r²SCAN+rVV10+SOC predicts that the point defect Bi(Se) in orthorhombic BaAg2GeSe4 in No. 23 (1 in 16) (remark: doubtful: it includes the strain energy of another functional's geometry) has an energy of substitution of 2.11 eV. HSE06 predicts that the point defect S(O) (site 2 of 2) in 6H-barium ruthenium trioxide in No. 194 (1 in 18) (remark: doubtful: it includes the strain energy of another functional's geometry) has an energy of substitution of 2.98 eV. BEEF-vdW gives Sn substituting for Ti in Ti2AlC MAX phase in P63/mmc (1 in 16) an energy of substitution of 3.57 eV. AM05 predicts that the point defect Pt(Ni) in orthorhombic nickel diphosphide in No. 58 (1 in 8) (remark: doubtful: it includes the strain energy of another functional's geometry) has an energy of substitution of -0.52 eV. vdW-DF-cx predicts that the point defect Pb(Sn) (next to 8 In and 4 Sn) in tetragonal In4Sn5 in No. 139 (1 in 15) (remark: doubtful: it includes the strain energy of another functional's geometry) has an energy of substitution of 0.05 eV. MACE-MPA-0 (machine-learned potential) gives the point defect Pb(Ge) in hexagonal Fe6BGe2 in No. 189 (1 in 6) an energy of substitution of 2.43 eV. PET-OMat-S (machine-learned potential) predicts that the point defect Mo(Ge) in trigonal GeBi4Te7 in No. 164 (1 in 4) (remark: doubtful: it includes the strain energy of another functional's geometry) has an energy of substitution of 1.18 eV. HSE06 predicts that the point defect Si(Ga) in tetragonal Y2Cu4GaAl3 in No. 115 (1 in 4) has an energy of substitution of -0.09 eV. PBEsol gives the point defect In(Bi) in hexagonal YbAgBi in No. 186 (1 in 12) an energy of substitution of 0.20 eV. r²SCAN+D3(BJ)-ATM predicts that Zn substituting for In in InGa5S6 in P3m1 (1 in 4) has an energy of substitution of 0.85 eV. SevenNet-l3i5 (machine-learned potential) gives the point defect Bi(Te) in monoclinic Pt2Se3Te in No. 10 (1 in 4) (remark: doubtful: it includes the strain energy of another functional's geometry) an energy of substitution of 0.23 eV. PET-OMAD-S (machine-learned potential) predicts that the point defect S(P) (next to 1 Al and 3 Ga) in rhombohedral Ga2Al3N3P2 in No. 160 (1 in 8) has an energy of substitution of -0.91 eV. HSE06 predicts that the point defect Nb(Si) (site 1 of 2) in two-layer pseudowollastonite (monocalcium silicate) in No. 15 (1 in 6) (remark: doubtful: two programs disagree under PBEsol) has an energy of substitution of 2.95 eV. LDA predicts that the point defect Pb(In) (site 2 of 2) in rhombohedral Zn3In2Se6 in No. 146 (1 in 6) (remark: doubtful: it includes the strain energy of another functional's geometry) has an energy of substitution of 1.28 eV. TM predicts that the point defect Bi(Te) (site 3 of 4) in trigonal HfSnTe4 in No. 156 (1 in 16) (remark: doubtful: it includes the strain energy of another functional's geometry) has an energy of substitution of 1.70 eV. SG4 predicts that Mg substituting for Ga (site 1 of 4) in Ga4PSb3 in R3m (1 in 16) (remark: doubtful: it includes the strain energy of another functional's geometry) has an energy of substitution of 0.49 eV. PET-OMat-S (machine-learned potential) predicts that the point defect Li(Al) in chalcopyrite copper aluminium diselenide (1 in 8) has an energy of substitution of 0.43 eV. PBEsol predicts that W substituting for Hf (site 2 of 2) in Hf3Ta4C7 in P-1 (1 in 6) has an energy of substitution of 2.48 eV. r²SCAN+rVV10 predicts that the point defect Cl(O) in cubic potassium tantalum oxide (1 in 24) (remark: doubtful) has an energy of substitution of 4.32 eV. r²SCAN gives the point defect Ag(Cu) (site 1 of 2) in monoclinic FrRbCu2Te2 in No. 8 (1 in 12) an energy of substitution of 0.06 eV. HSE06 predicts that Bi substituting for Sn in MgSnPAs in I212121 (1 in 8) (remark: doubtful: it includes the strain energy of another functional's geometry) has an energy of substitution of 1.47 eV. HSE06 predicts that the point defect Pt(Pd) in monoclinic Cs2PdSb2 in No. 15 (1 in 6) (remark: doubtful: it includes the strain energy of another functional's geometry) has an energy of substitution of 0.11 eV. LAK predicts that a vanadium-on-Ge substitution in cubic AgTlGeF6 in No. 216 (1 in 4) (remark: doubtful: it includes the strain energy of another functional's geometry) has an energy of substitution of -2.08 eV. r²SCAN predicts that the point defect Tl(Ga) in Ti2GaC MAX phase (1 in 8) has an energy of substitution of 0.84 eV. PBEsol predicts that Mo substituting for Nb (site 1 of 3) in Nb3V2C2N3 in P3m1 (1 in 12) has an energy of substitution of 0.16 eV. r²SCAN predicts that the point defect Na(Hf) in tetragonal HfTiRh6 in No. 123 (1 in 4) has an energy of substitution of 4.46 eV. r²SCAN+rVV10 gives Mg substituting for Ag (5-fold site) in Ag2Mo2O7 in P-1 (1 in 8) (remark: doubtful: it includes the strain energy of another functional's geometry) an energy of substitution of -4.05 eV. AM05 predicts that the point defect Y(Sn) in tetragonal copper zinc tin sulfide in No. 82 (1 in 4) has an energy of substitution of -2.95 eV. r²SCAN gives the point defect N(O) in monoclinic hafnium germanate in No. 15 (1 in 16) an energy of substitution of 4.82 eV. OFR2 predicts that Sn substituting for In in MgZr4InC2 in P-6m2 (1 in 4) (remark: doubtful: it includes the strain energy of another functional's geometry) has an energy of substitution of -0.45 eV. PBEsol predicts that the point defect Al(Si) (site 5 of 5) in trigonal GeSi11 in No. 157 (1 in 66) (remark: doubtful) has an energy of substitution of 0.64 eV. vdW-DF-cx predicts that the point defect Se(As) (next to 2 Al and 2 B) in tetragonal AlBAs2 in No. 115 (1 in 16) (remark: doubtful: it includes the strain energy of another functional's geometry) has an energy of substitution of 0.57 eV.